bare molybdenum(110), reaction Ru(EtCp)2 → C14H17Ru* + H* (by C-H scission; Ru(EtCp)2 = bis(ethylcyclopentadienyl)ruthenium) at a full inhibitor layer of bis(dimethylamino)dimethylsilane (bound by SiMe2(NMe2)2 → SiC6H17N2* + ½ H2; 2.0 per nm²), less one molecule per cell,, at a gas pressure of 10 Pa, in a 1.54 nm² simulation cell; transition-state theory on r2SCAN+rVV10 (remark: not checked against measurements; an unconfirmed saddle; assumes that the H is carried off; the inhibitors move aside, over an unknown barrier; with estimated vibrations); log₁₀ of the net reaction rate per surface site (s⁻¹) at 150 °C, side reactions ignored: 4.2; log₁₀ of the net reaction rate per surface site (s⁻¹) at 250 °C, side reactions ignored: 4.1; log₁₀ of the net reaction rate per surface site (s⁻¹) at 350 °C, side reactions ignored: 4.1
gas-phase dissociation AlMe2(SiH3)⁺ → AlMe2 + SiH3⁺; ωB97M-V//ωB97X-D3(BJ) (remark: not checked against measurements); reaction energy for dissociation at 0 K: 2.70 eV
Sn(NMe2)4 adsorbed on hydroxylated hexagonal La2O3(0001), with 10.0 OH per nm², coverage 0.83 per nm², intact; r2SCAN+rVV10 (remark: one of several forms of this termination; the surface is metastable, as it has a lower form; a bond of the surface opens); total Bader charge summed over the adsorbate atoms, net of nuclear charge: -0.12 e; adsorption-induced vacuum level shift: 0.88 eV
GaN in the flat-layer P6_3/mmc-type hexagonal structure (planarity imposed), with Zn on 25% and Zr on 25% of cation sites, fully relaxed Ga24Zn12Zr12N48 supercell, one special quasi-random structure; r2SCAN+rVV10; effective coordination number (ECN) of Ga: 3.7; mean bond length around Ga: 1.975 Å; effective coordination number (ECN) of Zn: 3.7; mean bond length around Zn: 2.053 Å; effective coordination number (ECN) of Zr: 4.4; mean bond length around Zr: 2.105 Å
SiC (polytype 4H, P63mc) with 7.6×10²⁰ cm⁻³ of N impurities at 1.56% occupancy of the C sublattice, dopants: neutral and periodic, site: quasi-cubic, neighbors: 4 Si, lattice: undoped r2SCAN, site symmetry: 3m, SOC: off; DFT-r2SCAN (remark: not checked against measurements; another form is close in energy, and other methods may prefer it); rigid-band Fermi level above the CBM of the pristine host at the same electron density: 0.290 eV; density of states at the Fermi energy for a rigid-band model of the pristine host with equal electron density: 5.7e+21 per eV per cm³
GaMe3 adsorbed on fluorinated monoclinic ZrO2(-111), with 18.0 F per nm², coverage 0.75 per nm², intact; HSE06-D3//r2SCAN+rVV10 (remark: not checked against measurements; the surface is metastable, as it has a lower form; a bond of the surface opens); adsorption energy (negative if bound): -0.81 eV
HfO2 (Pca2_1), point defect Ta_{Hf}, spin-polarized, total moment 2 μB at charge state -1 and 1 μB at charge state -2; DFT-r2SCAN (remark: one charge is never the lowest (negative U); from an extrapolated curve; such values missed their lab check); ΔE_rel at q = -2, initial geometry q = -1: 1.85 eV; S (q = -2, from the q = -1 geometry): 75
clean (111) surface of iridium, surface Ir atom (bonded to 9 Ir, and to Si of the adsorbate; 0.1 Å above the adsorbate-free surface's top heavy atom; one of 3 alike) beside reacted Si2Cl6 (split into Cl2Si (on Ir), Cl3Si (on Ir) and Cl (on Ir)), surface coverage 0.98 nm⁻²; r2SCAN+rVV10 (remark: other products may be lower); smallest bonded Ir–Ir distance: 2.64 Å; longest Ir–Ir bond length: 2.79 Å; distance from surface Ir to the bonded Si atom of the adsorbate: 2.30 Å
AlCl2I on Al/Rh-terminated RhAl(110); rev-vdW-DF2 (remark: a pose with a barely broken bond is lower; some starts fell apart, so it may be short-lived); shortest adsorbate-to-substrate Al–Rh bond distance: 2.40 Å; shortest Al(adsorbate)–Al(surface) bond length: 2.98 Å; shortest adsorbate-to-substrate Cl–Al bond distance: 2.52 Å; shortest adsorbate-to-substrate Cl–Rh bond distance: 2.73 Å; shortest adsorbate-to-substrate I–Rh bond distance: 2.77 Å; longest aluminum-chlorine bond length in the adsorbate: 2.48 Å
AsH2(tBu) adsorbed on hydroxylated α-Al2O3(0001), with 15.3 bridging OH per nm², molecular adsorption, coverage 0.73 nm⁻²; r2SCAN+rVV10; closest nonbonded contact between adsorbate As and surface H: 2.76 Å
quartz (O2Si) (P3_221), point defect Ir_{Si}, charge +2, spin 1/2, about C2 symmetry, nucleus: O with 2 Si at 1.59 to 1.64 Å, 3.47 Å from the atom with the most spin, mean of 2 alike; r2SCAN on HSE06 geometries; electric quadrupole interaction constant eQV_zz/h of O-17: -4.97 MHz; spin density integrated over the atom's Voronoi cell: 0.005 electrons
bare ruthenium(0001), reaction Ru(tmm)(CO)3 → C7H5O3Ru* + H* (by C-H scission; Ru(tmm)(CO)3 = tricarbonyl(trimethylenemethane)ruthenium) at a full inhibitor layer of pivalic acid (bound by tBuCOOH → C5H9O2* + ½ H2; 3.8 per nm²), less one molecule per cell,, at a gas pressure of 10 Pa, in a 1.57 nm² simulation cell; transition-state theory on r2SCAN+rVV10 (remark: not checked against measurements; assumes that the H is carried off; from a constrained structure, not a true saddle; the inhibitors move aside, over an unknown barrier; the top may be a constrained point on the way into the layer; with estimated vibrations); log₁₀ of the net reaction rate per surface site (s⁻¹) at 150 °C, side reactions ignored: -1.4; log₁₀ of the net reaction rate per surface site (s⁻¹) at 250 °C, side reactions ignored: -1.5; log₁₀ of the net reaction rate per surface site (s⁻¹) at 350 °C, side reactions ignored: -1.5
wurtzite-type ZnO substituted with lithium on 8.33% of the cation sites and compensating oxygen vacancies on 4.17% of the oxygen sites, cell and ions relaxed to zero stress, one Zn44Li4O46 SQS cell, single ferroelectric domain; DFT-HSE06 (remark: not checked against measurements); piezoelectric modulus e33: 1.13 C/m2; piezoelectric modulus e31: -0.48 C/m2; piezoelectric modulus e15: -0.39 C/m2; effective piezoelectric stress coefficient e31,f of a clamped film: -1.01 C/m2
aqueous cleavage of the Si-B bond of Si(OH)3-BH3⁻ (a cluster model of boron-doped silicon) by OH⁻, 3 further explicit waters, etchant at 1 mol/L, a second alternative to the lowest path found, direct path with no adduct; PBE0-D3(BJ)/SMD//B3LYP-D4 (remark: this method missed its lab check; continuum solvation is poor at so high a charge); Gibbs energy of activation at 25 °C taken as the largest increase from the reactants or any preceding minimum: 147.9 kJ mol⁻¹
Co (P6_3/mmc), fluorine interstitial at an ⟨a⟩ edge dislocation with {10-10} glide plane, dislocation with 1/3⟨11-20⟩ Burgers vector on the (1-100) slip plane, line sense along [0001], supercell length 8.2 Å per defect along the line; r2SCAN on RPBE geometries (remark: this method missed its lab check in other metals; this method wrongly puts fcc cobalt below hcp); segregation energy to the dislocation, sign chosen so that positive means attraction: 2.16 eV
amorphous ternary oxide containing gallium and zinc in a mole ratio of 2 to 1, Ga atom (bonded to 4 O at 1.80 to 1.90 Å), pristine, quenched model 1; DFT-r2SCAN (remark: such values missed their lab check; a learned potential made the glass); nuclear quadrupole coupling constant C_Q of ⁷¹Ga: -23.0 MHz; electric field gradient asymmetry parameter: 0.34